DFT results

Within PBE, BiTiO₃ (R3m) is found to have a density of states within about 0.2 eV of the Fermi level of 0.603 states/eV per atom.

H₂CoO₂ (P3̄m1) (-1% (0001) biaxial strain) was studied in r2SCAN+rVV10 (remark: doubtful: the average over energy may be far from the value at the Fermi level itself, and can even change the other way), where its density of states within about 0.2 eV of the Fermi level equals 0.987 states/eV per atom.

Within r²SCAN, ZrTiN (Cmmm) (ε_[010] = +2%, uniaxial) is found to have a density of states within about 0.2 eV of the Fermi level of 0.523 states/eV per atom.

BaRu2As2 (I4/mmm) (at 20 GPa) was studied in TPSS, where its density of states within about 0.2 eV of the Fermi level equals 0.383 states/eV per atom.

Ca₃Hg₂ (P4/mbm) was studied in PBE+D3(BJ), where its density of states within about 0.2 eV of the Fermi level equals 0.794 states/eV per atom.

Within PBEsol, La₂NiSiO₆ (P4/mmm) (at 6 gigapascals) (remark: not the ground state) is found to have a density of states within about 0.2 eV of the Fermi level of 0.149 states/eV per atom, a spin polarisation near the Fermi level of -57.78 % and a largest spin moment on one atom of 0.408 μB.

Within RPBE, hexagonal close-packed Cu is found to have a density of states within about 0.2 eV of the Fermi level of 0.320 states/eV per atom and a mean Fermi velocity of 9.602 10⁵ m/s.

VSn2S5Se (P3m1) (-2.4% uniaxial strain along [1-100]) was studied in r2SCAN+rVV10, where its density of states within about 0.2 eV of the Fermi level equals 0.176 states/eV per atom, its spin polarisation near the Fermi level equals 79.02 % and its largest spin moment on one atom equals 1.380 μB.

CaAu₅ (F4̄3m) (-3% (111) biaxial strain) was studied in PBEsol, where its density of states within about 0.2 eV of the Fermi level equals 0.346 states/eV per atom, its energy relative to the unstrained cell equals 24.85 meV/atom and its mean in-plane stress, positive in tension equals -7.148 GPa.

Within WC, anti-CdI2-type W₂C is found to have a density of states within about 0.2 eV of the Fermi level of 0.467 states/eV per atom and a mean Fermi velocity of 6.886 10⁵ m/s.

Ni₂ReSn (Fm3̄m) was studied in WC, where its density of states within about 0.2 eV of the Fermi level equals 1.115 states/eV per atom, its mean Fermi velocity equals 2.212 10⁵ m/s, its spin polarisation near the Fermi level equals -13.01 % and its largest spin moment on one atom equals 0.715 μB.

WMoRu6 (P-6m2) (-3% biaxial strain in the (11-20) plane) was studied in PBE, where its density of states within about 0.2 eV of the Fermi level equals 0.997 states/eV per atom, its energy relative to the unstrained cell equals 49.25 meV/atom and its mean in-plane stress, positive in tension equals -18.47 GPa.

RuCoAl₂ (I4/mmm) (ε_[100] = +2%, uniaxial) was studied in PBEsol (remark: doubtful), where its density of states within about 0.2 eV of the Fermi level equals 0.517 states/eV per atom.

HfTiN2 (P4/mmm) was studied in r²SCAN, where its density of states within about 0.2 eV of the Fermi level equals 0.400 states/eV per atom and its mean Fermi velocity equals 7.549 10⁵ m/s.

Within PBEsol, LuNi2Si2 (I4/mmm) (on the lattice of LuPt2Si2) is found to have a density of states within about 0.2 eV of the Fermi level of 0.651 states/eV per atom.

Zr3CN2 (Immm) (+2% uniaxial strain along [001]) was studied in LDA, where its density of states within about 0.2 eV of the Fermi level equals 0.286 states/eV per atom.

Within rSCAN, Sr₂InVO₆ (P4/mmm) (in the Ba₂InVO₆ lattice) is found to have a density of states within about 0.2 eV of the Fermi level of 0.083 states/eV per atom.

Within PBE, Li₂AgSn (Fm3̄m) is found to have a density of states within about 0.2 eV of the Fermi level of 0.299 states/eV per atom, a mean Fermi velocity of 10.42 10⁵ m/s, a shear modulus (Hill average) of 17.71 GPa, a Young's modulus (Hill average) of 46.59 GPa, an elastic constant C11 of 47.68 GPa and an elastic constant C12 of 39.16 GPa.

Within PBEsol, ZrVMo₂Si₄ (Pmm2) is found to have a density of states within about 0.2 eV of the Fermi level of 0.570 states/eV per atom.

Within LAK, MoCo2 (Fd-3m) is found to have a density of states within about 0.2 eV of the Fermi level of 0.652 states/eV per atom, a spin polarisation near the Fermi level of -29.98 % and a largest spin moment on one atom of 1.922 μB.

AgCuNiSn (Pmm2) (ε_[001] = -3%, uniaxial) was studied in PBE, where its density of states within about 0.2 eV of the Fermi level equals 0.445 states/eV per atom, its energy relative to the unstrained cell equals 3.776 meV/atom and its uniaxial stress, positive in tension equals -2.537 GPa.

Si₄GeC₃ (P4̄3m) (ε_[111] = +2%, uniaxial) was studied in LDA (remark: doubtful), where its density of states within about 0.2 eV of the Fermi level equals 0.103 states/eV per atom.

Within PBE, Ba₂NiMoSe₆ (Fm3̄m) (at 6 gigapascals) is found to have a density of states within about 0.2 eV of the Fermi level of 0.741 states/eV per atom.

Within PBE, WN (P63mc) is found to have a density of states within about 0.2 eV of the Fermi level of 0.696 states/eV per atom.

Within LDA, Co₄MgGe (P6̄m2) (at 5 gigapascals) is found to have a density of states within about 0.2 eV of the Fermi level of 1.629 states/eV per atom, a spin polarisation near the Fermi level of -58.66 % and a largest spin moment on one atom of 1.143 μB.

Within r²SCAN, SiIn (P6₃mc) is found to have a density of states within about 0.2 eV of the Fermi level of 0.488 states/eV per atom and a mean Fermi velocity of 7.654 10⁵ m/s.

ordered HgS₀.₅Se₀.₅ (R3̄m) was studied in PBEsol, where its density of states within about 0.2 eV of the Fermi level equals 0.512 states/eV per atom and its mean Fermi velocity equals 5.138 10⁵ m/s.

CsCl-type CuZr was studied in PW91, where its density of states within about 0.2 eV of the Fermi level equals 1.315 states/eV per atom and its mean Fermi velocity equals 3.071 10⁵ m/s.

ZrTiNb2Si4 (Pmm2) was studied in PBE, where its density of states within about 0.2 eV of the Fermi level equals 0.488 states/eV per atom.

Within PBE, Ru₂NiCu (Cm) is found to have a density of states within about 0.2 eV of the Fermi level of 1.079 states/eV per atom and a mean Fermi velocity of 2.541 10⁵ m/s.

Within PBEsol, GeTe (P-6m2) is found to have a density of states within about 0.2 eV of the Fermi level of 0.404 states/eV per atom and a mean Fermi velocity of 8.393 10⁵ m/s.

eta-Fe₂C (+1.5% (100) biaxial strain) was studied in LDA, where its density of states within about 0.2 eV of the Fermi level equals 0.783 states/eV per atom, its spin polarisation near the Fermi level equals -55.52 % and its largest spin moment on one atom equals 1.757 μB.